Simulation summary

| compound | symmetry | system | theory | θD from elastic constants [K] |
|---|---|---|---|---|
| Hf2NbAl | Cmcm | - | r2SCAN | 277.0 |
| Zr3AlTe | Cmcm | - | PBEsol | 266.9 |
| Ir2Pb | Pnma | - | r2SCAN | 208.7 |
| Mn4AuC2As | P-6m2 | - | PBEsol | 452.9 |
| CrFe2Ru | I-4m2 | - | PET-OMat-S (machine-learned potential) | 410.0 |
| YPd2Zn | R-3m | - | PET-OMAD-S (machine-learned potential) | 258.9 |
| AgCd2AlSe4 | I-42m | - | LDA | 193.4 |
| Ga4C2SSe | I-4 | at the lattice parameters of Al4C2SSe | r2SCAN | 474.7 |
| HfRh5 | Cmmm | - | PBEsol | 432.3 |
| Mg2TeCl2 | P-3m1 | - | rev-vdW-DF2 | 253.8 |
| Ba4Au2SbP | P2/m | - | r2SCAN | 147.4 |
| Zr2VAu | P4/mmm | - | PBEsol | 236.1 |
| Cd3Mg2STe4 | Cm | - | r2SCAN | 183.3 |
| InGaN2 | P3m1 | - | r2SCAN | 467.9 |
| SrB2S4 | Cccm | - | PET-MAD-S 1.6 (machine-learned potential) | 401.0 |
| InGa2Al3As6 | P3m1 | - | r2SCAN | 346.0 |